DFT results

formula	symmetry	case	theory	result
10H-SiC	P3m1	uniaxial strain ∥ [0001]: -2.4%	GGA-PBEsol	energy relative to the unstrained cell 10.75 meV/atom; uniaxial stress, positive in tension -13.22 GPa
BiTeCl	-	nanosheet, uniaxial strain of -0.8% parallel to the shortest primitive vector	SCAN	energy relative to the unstrained cell 0.350 meV/atom; uniaxial stress, positive in tension -0.236 N/m